DFT results

Within r²SCAN with spin–orbit coupling, tetragonal V5Cr4Ni intermetallic [P4/mmm] is found to have an orbital moments (spins along c, Ni) of 0.018 μB and an orbital moments (spins along a, Ni) of 0.016 μB.
rhombohedral potassium manganese tungsten oxide K2MnW3O12 [R-3m] was studied in r²SCAN with spin–orbit coupling, where its orbital moments (spins along a, Mn) equals -0.029 μB.
AcMnO2S [Cmcm] was studied in r²SCAN with spin–orbit coupling, where its orbital moments (spins along [−0.05 1 0], Mn) equals -0.018 μB and its orbital moments (spins along [1 0.01 0], Mn) equals 0.000 μB.
KNaGdNbO5 [P4/nmm] was studied in r²SCAN with spin–orbit coupling, where its orbital moments (spins along c, Gd) equals 0.016 μB and its orbital moments (spins along a, Gd) equals 0.017 μB.
Within r²SCAN with spin–orbit coupling, orthorhombic ZnMnGeO4 [Pnma] is found to have an orbital moments (spins along a, Mn) of 0.002 μB and an orbital moments (spins along c, Mn) of 0.002 μB.
Within r²SCAN with spin–orbit coupling, tetragonal Mn2Rh9Cu intermetallic [P4/mmm] is found to have an orbital moments (spins along a, Mn) of 0.027 μB and an orbital moments (spins along c, Mn) of 0.026 μB.
Within r²SCAN with spin–orbit coupling, monoclinic CoPd8Zn2 intermetallic [C2/m] is found to have an orbital moments (spins along [0.35 0 1], Co) of 0.080 μB.
tetragonal CrNiIr6 intermetallic [P4/mmm] was studied in r²SCAN with spin–orbit coupling, where its orbital moments (spins along c, Ni) equals 0.016 μB and its orbital moments (spins along a, Ni) equals 0.018 μB.
Within r²SCAN with spin–orbit coupling, hexagonal chromium selenide CrSe2 [P63/mmc] is found to have an orbital moments (spins along c, Cr) of 0.002 μB, an orbital moments (spins along c, Se) of 0.005 μB, an orbital moments (spins along [120], Cr) of 0.013 μB and an orbital moments (spins along [120], Se) of 0.006 μB.
Within r²SCAN with spin–orbit coupling, MnNi3 [Pmmm] is found to have an orbital moments (spins along a, Mn) of 0.016 μB and an orbital moments (spins along b, Mn) of 0.013 μB.
NiRh4Zn2Sn [P4/mmm] was studied in r²SCAN with spin–orbit coupling, where its orbital moments (spins along c, Rh) equals 0.015 μB and its orbital moments (spins along a, Rh) equals 0.014 μB.
Within r²SCAN with spin–orbit coupling, tetragonal MnAuAsO [P4/nmm] is found to have an orbital moments (spins along c, Mn) of -0.006 μB, an orbital moments (spins along c, As) of 0.004 μB, an orbital moments (spins along [110], Mn) of 0.003 μB, an orbital moments (spins along [110], Au) of 0.015 μB and an orbital moments (spins along [110], As) of 0.002 μB.
Within r²SCAN with spin–orbit coupling, rhombohedral Sc3CrFe8 intermetallic [R3m] is found to have an orbital moments (spins along c, Cr) of -0.024 μB and an orbital moments (spins along a, Cr) of -0.024 μB.
Within r²SCAN with spin–orbit coupling, orthorhombic lithium manganese fluoride LiMnF5 [Pmmn] is found to have an orbital moments (spins along [302], Mn) of -0.020 μB.
Within r²SCAN with spin–orbit coupling, tetragonal MnZn5 intermetallic [P4/mmm] is found to have an orbital moments (spins along c, Mn) of 0.011 μB and an orbital moments (spins along a, Mn) of 0.007 μB.
tetragonal VFePt6 intermetallic [P4/mmm] was studied in r²SCAN with spin–orbit coupling, where its orbital moments (spins along c, Fe) equals 0.075 μB and its orbital moments (spins along a, Fe) equals 0.061 μB.
tetragonal FeRhCu intermetallic [P4/nmm] was studied in r²SCAN with spin–orbit coupling, where its orbital moments (spins along c, Fe) equals 0.053 μB, its orbital moments (spins along c, Rh) equals 0.053 μB, its orbital moments (spins along c, Cu) equals 0.002 μB, its orbital moments (spins along a, Fe) equals 0.056 μB, its orbital moments (spins along a, Rh) equals 0.066 μB and its orbital moments (spins along a, Cu) equals 0.002 μB.
orthorhombic YFeNi4 intermetallic [Cmmm] was studied in r²SCAN with spin–orbit coupling, where its orbital moments (spins along c, Y) equals -0.007 μB, its orbital moments (spins along c, Fe) equals 0.057 μB, its orbital moments (spins along a, Y) equals -0.007 μB and its orbital moments (spins along a, Fe) equals 0.048 μB.
monoclinic zirconium vanadium telluride ZrVTe4 [P2/m] was studied in r²SCAN with spin–orbit coupling, where its orbital moments (spins along [1 0 0.16], Zr) equals -0.001 μB, its orbital moments (spins along [1 0 0.16], V) equals -0.022 μB, its orbital moments (spins along b, Zr) equals 0.013 μB and its orbital moments (spins along b, V) equals -0.001 μB.
Within r²SCAN with spin–orbit coupling, K2RuBr4Cl2 [C2/m] is found to have an orbital moments (spins along [−0.17 0 1], Ru) of 0.160 μB, an orbital moments (spins along [−0.17 0 1], Cl) of 0.007 μB, an orbital moments (spins along b, Ru) of 0.153 μB and an orbital moments (spins along b, Cl) of 0.007 μB.
cubic manganese aluminum germanide Mn6AlGe [Pm-3] was studied in r²SCAN with spin–orbit coupling, where its orbital moments (spins along [111], Mn) equals 0.010 μB and its orbital moments (spins along [2 −1 −1], Mn) equals 0.009 μB.
Within r²SCAN with spin–orbit coupling, Ti3V3Sb2 [R32] is found to have an orbital moments (spins along [0.50 1 0.28], Ti) of -0.002 μB, an orbital moments (spins along [0.50 1 0.28], V) of -0.013 μB and an orbital moments (spins along a, Ti) of -0.002 μB.
Within r²SCAN with spin–orbit coupling, hexagonal hafnium chromium carbide HfCrC [P-62m] is found to have an orbital moments (spins along c, Hf) of -0.020 μB, an orbital moments (spins along c, Cr) of -0.015 μB, an orbital moments (spins along a, Hf) of -0.017 μB and an orbital moments (spins along a, Cr) of -0.017 μB.
trigonal calcium cobalt copper phosphide Ca3Co2Cu2P4 [P-3m1] was studied in r²SCAN with spin–orbit coupling, where its orbital moments (spins along a, Co) equals 0.044 μB and its orbital moments (spins along [−0.45 −0.89 1], Co) equals 0.070 μB.
orthorhombic Co2Pt intermetallic [Immm] was studied in r²SCAN with spin–orbit coupling, where its orbital moments (spins along c, Pt) equals 0.103 μB and its orbital moments (spins along b, Pt) equals 0.104 μB.
orthorhombic WMo2Fe intermetallic [Cmm2] was studied in r²SCAN with spin–orbit coupling, where its orbital moments (spins along b, W) equals 0.027 μB and its orbital moments (spins along c, Fe) equals 0.074 μB.
orthorhombic Ti5WMn6 intermetallic [Cmmm] was studied in r²SCAN with spin–orbit coupling, where its orbital moments (spins along c, W) equals -0.015 μB and its orbital moments (spins along b, W) equals -0.019 μB.
Within r²SCAN with spin–orbit coupling, monoclinic Fe2Pd8Al intermetallic [C2/m] is found to have an orbital moments (spins along b, Fe) of 0.055 μB and an orbital moments (spins along [0.20 0 1], Fe) of 0.062 μB.
monoclinic molybdenum chromium carbide MoCrC [P21/c] was studied in r²SCAN with spin–orbit coupling, where its orbital moments (spins along [2 0 −3], Mo) equals -0.002 μB, its orbital moments (spins along [2 0 −3], Cr) equals 0.004 μB, its orbital moments (spins along b, Mo) equals 0.002 μB and its orbital moments (spins along b, Cr) equals -0.001 μB.
Within r²SCAN with spin–orbit coupling, Cu10Mn2Sb4S13 [I-42m] is found to have an orbital moments (spins along c, Mn) of 0.004 μB and an orbital moments (spins along a, Mn) of 0.007 μB.
Within r²SCAN with spin–orbit coupling, cubic Na4FeI6F [F-43m] is found to have an orbital moments (spins along c, Fe) of 0.108 μB, an orbital moments (spins along c, I) of 0.026 μB, an orbital moments (spins along a, Fe) of 0.108 μB and an orbital moments (spins along a, I) of 0.025 μB.
orthorhombic MnCo3Zn2 intermetallic [Cmmm] was studied in r²SCAN with spin–orbit coupling, where its orbital moments (spins along c, Mn) equals 0.015 μB and its orbital moments (spins along b, Mn) equals 0.015 μB.